Calculated properties

- the gas-phase dissociative ionization e⁻ + NiCp → Ni + Cp⁺ + 2 e⁻: B2GP-PLYP-D3(BJ)//ωB97X-D3(BJ) (remark: not checked against measurements) thermodynamic threshold energy at 0 K 11.07 eV
- electron-induced dipolar dissociation of gaseous HfHCl2 into H⁻ and HfCl2⁺: PBE0-D3(BJ)//ωB97X-D3(BJ) (remark: not checked against measurements) thermodynamic threshold energy at 0 K 9.83 eV
- gas-phase dissociative ionization e⁻ + AlH3(OMe2) → AlH2(OMe2) + H⁺ + 2 e⁻: r2SCAN-D4//ωB97X-D3(BJ) (remark: not checked against measurements) thermodynamic threshold energy at 0 K 17.17 eV
- electron-induced dipolar dissociation of gaseous GaBr2 into Br⁻ and GaBr⁺: PBE0-D3(BJ)//ωB97X-D3(BJ) (remark: not checked against measurements) thermodynamic threshold energy at 0 K 7.92 eV
- dissociative electron attachment to gas-phase CuCl2 yielding CuCl⁻ + Cl: B2GP-PLYP-D3(BJ)//ωB97X-D3(BJ) (remark: not checked against measurements; the double hybrid and the other functionals disagree) thermodynamic threshold energy at 0 K 0.51 eV
- production of CF3⁻ plus WCl5 by dissociative attachment of a free electron to vapor-phase W(CF3)Cl5: PBE0-D3(BJ)//ωB97X-D3(BJ) (remark: not checked against measurements) thermodynamic threshold energy at 0 K -0.71 eV
- the gas-phase dissociative ionization e⁻ + CH2FBr → CH2Br⁺ + F + 2 e⁻: PBE0-D3(BJ)//ωB97X-D3(BJ) thermodynamic threshold energy at 0 K 13.28 eV
- the gas-phase ion-pair formation e⁻ + Ru(allyl)(cod) → Ru(cod)⁺ + allyl⁻ + e⁻, cod: 1,5-cyclooctadiene: ωB97M-V//ωB97X-D3(BJ) (remark: not checked against measurements) thermodynamic threshold energy at 0 K 8.40 eV
- the gas-phase dissociative electron attachment e⁻ + C2F5COF → CF2CFO + CF3⁻, parent molecule: pentafluoropropionyl fluoride: ωB97M-V//ωB97X-D3(BJ) (remark: not checked against measurements) thermodynamic threshold energy at 0 K 1.77 eV
- gas-phase ion-pair formation e⁻ + TiEt → Ti⁺ + C2H5⁻ + e⁻: r2SCAN-D4//ωB97X-D3(BJ) (remark: not checked against measurements) thermodynamic threshold energy at 0 K 9.06 eV
- reaction CHBr(g) + e⁻ → CH⁺(g) + Br(g) + 2e⁻: CCSD(T)//ωB97X-D3(BJ) (remark: a ground state's spin is unsure; spin-contaminated) thermodynamic threshold energy at 0 K 13.86 eV
- the gas-phase ion-pair formation e⁻ + SbMe3 → SbMe2⁺ + CH3⁻ + e⁻: PBE0-D3(BJ)//ωB97X-D3(BJ) (remark: not checked against measurements) thermodynamic threshold energy at 0 K 10.05 eV
- the gas-phase dissociative ionization e⁻ + Ru(MeCp)(dmpd) → Ru(dmpd)⁺ + MeCp + 2 e⁻, dmpd: 2,4-dimethylpentadienyl: B2GP-PLYP-D3(BJ)//ωB97X-D3(BJ) (remark: not checked against measurements) thermodynamic threshold energy at 0 K 11.20 eV
- the gas-phase ion-pair formation e⁻ + SbOBr2 → SbBr2⁺ + O⁻ + e⁻: r2SCAN-D4//ωB97X-D3(BJ) (remark: not checked against measurements) thermodynamic threshold energy at 0 K 9.72 eV
- gas-phase ion-pair formation e⁻ + TiCl3(SMe) → TiCl3⁻ + SMe⁺ + e⁻: ωB97M-V//ωB97X-D3(BJ) (remark: not checked against measurements; unsure, as CCSD(T) disagrees) thermodynamic threshold energy at 0 K 9.44 eV
- the gas-phase dissociative ionization e⁻ + AsH2(OtBu) → AsH2⁺ + OtBu + 2 e⁻: ωB97M-V//ωB97X-D3(BJ) (remark: not checked against measurements) thermodynamic threshold energy at 0 K 12.08 eV
- gas-phase dissociative ionization e⁻ + Ru(OMe)2 → Ru(OMe)⁺ + OCH3 + 2 e⁻: ωB97M-V//ωB97X-D3(BJ) (remark: not checked against measurements) thermodynamic threshold energy at 0 K 10.61 eV
- the gas-phase dissociative electron attachment e⁻ + AsF2 → AsF + F⁻: PBE0-D3(BJ)//ωB97X-D3(BJ) (remark: not checked against measurements) thermodynamic threshold energy at 0 K 1.26 eV
- the gas-phase dissociative electron attachment e⁻ + WF4(NH2) → WF3(NH2)⁻ + F: r2SCAN-D4//ωB97X-D3(BJ) (remark: not checked against measurements) thermodynamic threshold energy at 0 K 4.29 eV
- gas-phase dissociative electron attachment e⁻ + Mo(NtBu)(NH2) → Mo(NtBu) + NH2⁻: ωB97M-V//ωB97X-D3(BJ) (remark: not checked against measurements; a ground state's spin is unsure) thermodynamic threshold energy at 0 K 3.30 eV
- gas-phase dissociative ionization e⁻ + AlCl2(hfac) → AlCl2 + hfac⁺ (rearranged) + 2 e⁻, hfac: hexafluoroacetylacetonato: PBE0-D3(BJ)//ωB97X-D3(BJ) (remark: not checked against measurements) thermodynamic threshold energy at 0 K 15.80 eV
- electron-induced dipolar dissociation of gaseous HfCl3(NC4H8) into Cl⁻ and HfCl2(NC4H8)⁺, ligand: pyrrolidino: ωB97M-V//ωB97X-D3(BJ) (remark: not checked against measurements) thermodynamic threshold energy at 0 K 8.43 eV
- electron-induced loss of a singly charged fluorine cation from gas-phase AlHF leaving neutral AlH and 2 free electrons: PBE0-D3(BJ)//ωB97X-D3(BJ) (remark: not checked against measurements) thermodynamic threshold energy at 0 K 22.69 eV
- production of OH⁻ plus GaF2 by dissociative attachment of a free electron to vapor-phase GaF2(OH): CCSD(T)//ωB97X-D3(BJ) (remark: not checked against measurements) thermodynamic threshold energy at 0 K 2.58 eV
- reaction HfO(OH)(g) + e⁻ → HfO⁻(g) + OH(g): PBE0-D3(BJ)//ωB97X-D3(BJ) (remark: not checked against measurements) thermodynamic threshold energy at 0 K 4.09 eV
- gas-phase dissociative electron attachment e⁻ + ZrEtCl2 → ZrCl2⁻ + C2H5: PBE0-D3(BJ)//ωB97X-D3(BJ) (remark: not checked against measurements) thermodynamic threshold energy at 0 K 1.67 eV
- gas-phase dissociative electron attachment e⁻ + AlCl2(NMe2) → AlCl(NMe2)⁻ + Cl: ωB97M-V//ωB97X-D3(BJ) (remark: not checked against measurements) thermodynamic threshold energy at 0 K 3.35 eV
- gas-phase dissociative electron attachment e⁻ + Rh(EtCp)(C2H4)2 → Rh(C2H4)2 + EtCp⁻: PBE0-D3(BJ)//ωB97X-D3(BJ) (remark: not checked against measurements) thermodynamic threshold energy at 0 K 1.74 eV
- gas-phase dissociative ionization e⁻ + AsH(vinyl) → As(vinyl) + H⁺ + 2 e⁻: PBE0-D3(BJ)//ωB97X-D3(BJ) (remark: not checked against measurements) thermodynamic threshold energy at 0 K 16.49 eV
- gas-phase dissociative electron attachment e⁻ + InMe3(PH3) → InMe2(PH3) + CH3⁻: r2SCAN-D4//ωB97X-D3(BJ) (remark: not checked against measurements) thermodynamic threshold energy at 0 K 2.59 eV
- electron-impact polar dissociation of Mo(OH) gas to OH⁻ + Mo⁺: B2GP-PLYP-D3(BJ)//ωB97X-D3(BJ) (remark: not checked against measurements) thermodynamic threshold energy at 0 K 8.88 eV
- TeF2 + F⁻ channel of DEA to gaseous TeF3: CCSD(T)//ωB97X-D3(BJ) (remark: not checked against measurements) thermodynamic threshold energy at 0 K -0.11 eV